DFT results

When CsGaO2 (Cm, monoclinic) is calculated with r2SCAN, the static k value is 7.4.

We ran HSE06 on BaAl2Si2O8 (C2/c, monoclinic) and found that its static k value is 7.4. As measured, it has a static permittivity of 6.5 (celsian, ceramic).

When Mg3TeO6 (R3, rhombohedral) is calculated with r2SCAN, the static k value is 9.0.

When Na2TiSi4O11 (I4) is calculated with r2SCAN, the static k value is 6.8.

When SmSiBO5 (P31, trigonal) is calculated with r2SCAN, the static k value is 10.2.

We ran r2SCAN on FrLaO2 (R-3m) and found that its static k value is 25.1.

When rhombohedral Bi2Te3 (R-3m) is calculated with r²SCAN+rVV10, the static k value is 74.1. Measurements on it find a static permittivity of 360 (in the basal plane, 298 K, free-carrier (Drude) part separated, infrared reflectance oscillator fit).

We ran r²SCAN+rVV10 on KSbS2 (C2/c, monoclinic) and found that its static k value is 15.4.

When Ba3PtTe2 (Immm) is calculated with r²SCAN+rVV10, the static k value is 19.6.

We ran r²SCAN+rVV10 on Na3PS4 (Pmn21, orthorhombic) and found that its static k value is 5.4.

When RbSbF6 (R-3, rhombohedral) is calculated with r2SCAN, the static k value is 4.9.

We ran r²SCAN+rVV10 on ReSi2CN3 (R3m) and found that its static k value is 9.2.

When Ca2Si (Fm-3m, cubic) is calculated with HSE06, the static k value is 15.4.

We ran r2SCAN on PbNb2O6 (C2/c) and found that its static k value is 49.5. Experiment gives PbNb2O6 (tungsten bronze) a static permittivity of 225 (ceramic, 298 K).

When NaIrS2 (Fd-3m, cubic) is calculated with r²SCAN+rVV10, the static k value is 11.2.

We ran r²SCAN+rVV10 on Ta3O7F (Amm2, orthorhombic) and found that its static k value is 119.7.

We ran r2SCAN on Rb2UTiO6 (P4mm) and found that its static k value is 26.5.

When La2O2(C4O4) (C2/m) is calculated with r²SCAN+rVV10, the static k value is 12.1.

When rhombohedral perovskite RbGeI3 is calculated with r²SCAN+rVV10, the static k value is 25.7.

We ran r2SCAN on ErTaO4 (P2/c, monoclinic) and found that its static k value is 16.4.

When LaLuW2N6 (Pc, monoclinic) is calculated with r²SCAN+rVV10, the static k value is 68.7.

We ran r2SCAN on LiBF4 (Pmn21, orthorhombic) and found that its static k value is 5.3.

When Pb2ScF7 (Immm, orthorhombic) is calculated with r2SCAN, the static k value is 50.4.

When Na2S2O8 (P-1, triclinic) is calculated with r2SCAN, the static k value is 5.2.

When MoO2F2 (Cc, monoclinic) is calculated with r2SCAN, the static k value is 6.6.

We ran r2SCAN on LiAlMo2O8 (P2, monoclinic) and found that its static k value is 18.3.

We ran r2SCAN on CeHf2O6 (Pca21) and found that its static k value is 29.5.

When Na3IrF6 (R-3) is calculated with r²SCAN+rVV10, the static k value is 4.7.

When NbP5O15 (C2, monoclinic) is calculated with r2SCAN, the static k value is 6.5.

We ran r²SCAN+rVV10 on ordered HgI1.5Br0.5 (Cm, monoclinic) and found that its static k value is 15.6.

We ran r²SCAN+rVV10 on K3NbTe3Se (Pnma) and found that its static k value is 8.5.

When Tl2HgGeTe4 (I-42m, tetragonal) is calculated with r²SCAN+rVV10, the static k value is 30.0.